With RPBE, we obtain for substitutional Cu on the Si sublattice at the Σ5 (210)/[001] STGB in fluorite NiSi₂ (area per solute atom of 1.30 nm²) (remark: not checked against measurements) an energy of the solute at its most stable segregation site minus that on a substitutional site in bulk NiSi₂ of -0.04 eV. Calculations on Mn substituting for Ni at the coincidence interface of Si-terminated NiSi2(111) with Ti-terminated TiN(111) (one solute atom per 0.88 nm², matched at 7:12 surface cells, rotated by 10.9°, TiN strained by -2.8% and -2.8%) with PBEsol (remark: not checked against measurements; an idealized interface, with no sites tried inside the TiN) yield an energy of the solute at its most stable segregation site minus that on a substitutional site in bulk NiSi₂ of 0.46 eV. With PBEsol, we obtain for Sb substituting for Si at the coincidence interface of Si-terminated NiSi2(111) with Si-terminated 3C-SiC(111) (one solute atom per 1.13 nm², matched at 9:13 surface cells, rotated by 13.9°, SiC strained by 2.9% and 2.9%) (remark: not checked against measurements; an idealized interface, with no sites tried inside the SiC) an energy of the solute at its most stable segregation site minus that on a substitutional site in bulk NiSi₂ of -0.86 eV. With r²SCAN, we obtain for As replacing Si at the coincidence-lattice interface between Si-terminated NiSi₂(111) and Ta-terminated TaN(0001) in the WC structure (solute on an Si site 2.6 Å from the interface, one per 0.88 nm², 7:12 cell match, 10.9° rotation, TaN strain -1% and -1%) (remark: not checked against measurements; an idealized interface, with no sites tried inside the TaN) a segregation energy relative to a substitutional site in bulk NiSi₂ (negative = favorable segregation) of -0.12 eV. With r²SCAN, we obtain for B substituting for Si at the coincidence interface of Si-terminated NiSi2(111) with O-terminated α-quartz SiO2(0001) (substituting on the most open Si site, one solute atom per 0.88 nm², matched at 7:4 surface cells, rotated by 19.1°, SiO2 strained by 2.4% and 2.4%) (remark: not checked against measurements; an idealized interface, with no sites tried inside the SiO2; the partner has distorted) a segregation energy relative to a substitutional site in bulk NiSi₂ (negative = favorable segregation) of -0.05 eV.